cubic perovskite BaFeO3; r2SCAN+DMFT at 600 K; relative change in resistivity for a tenfold reduction in the assumed scattering rate: 5 %; electronic thermal conductivity κ_e in the paramagnetic state at 600 K from DMFT: 3.0 W/m·K; thermoelectric power factor S²σ of the paramagnetic phase at 600 K from DMFT: 0.0 μW/(cm K²)
rhombohedral YScO2 (space group R-3m); r2SCAN meta-GGA; volumetric mass density: 4.12 g/cm3
tetragonal Fe3Co4 (space group I4/mmm); r2SCAN meta-GGA; site magnetic moment (max.): 3.06 μ_B; magnetic polarization J: 2.36 T; absolute DOS spin polarization at E_F: 25 %; energy of the lowest non-ferromagnetic order relative to the ferromagnetic state: 93 meV per magnetic atom
otavite (CdCO3) (space group R-3c); an optimally tuned hybrid with spin-orbit coupling; calculated band-gap energy: 6.32 eV
monoclinic InSeBr (indium selenide bromide) (space group P21/c); r2SCAN+rVV10; volumetric mass density: 5.32 g/cm3; decomposition energy ΔE_d (compound minus competing phases): -25 meV atom⁻¹; cohesive energy: 3.11 eV atom⁻¹; vs experiment: InSeBr (CdCl2 type, R-3m): density = 5.11 g/cm³ (experimental density, not X-ray)
orthorhombic PbHg2O4 (space group Pbam), temperature: 300; Boltzmann equation in r2SCAN; mean phonon Γ/ω at 300 K (r2SCAN BTE): 5.48 %; off-diagonal share of the lattice thermal conductivity at 300 K from r2SCAN Boltzmann transport: 19.59 %
cubic LaYAl4 (space group F-43m); r2SCAN meta-GGA; minimum eigenvalue of the electron-phonon resistivity tensor ρ_e-ph at 300 K: 68.35 μΩ-cm
Rb2PbO3 (space group Cmc21); r2SCANh; calculated smallest direct gap: 2.69 eV; calculated E_g^SOC: 2.67 eV; volumetric mass density: 5.83 g/cm3; decomposition energy ΔE_d (compound minus competing phases): -43 meV atom⁻¹; vs experiment: Rb2PbO3 (Pnma): density = 5.69 g/cm³ (directly measured, not X-ray density)
monoclinic ordered MgGeAs1.5P0.5(310) surface (space group C2); r2SCAN+rVV10; γ_surf: 0.88 J/m²
orthorhombic CaSeO3 (calcium selenite) (space group Pnma); r2SCAN meta-GGA; formation enthalpy: -2.02 eV atom⁻¹
LiBiF4 (space group I41/a), (112) surface; r2SCAN meta-GGA; γ_surf: 0.46 J/m²
tetragonal Mg2ZrSn (space group P4/nmm); r2SCAN meta-GGA; bulk elastic modulus: 58 GPa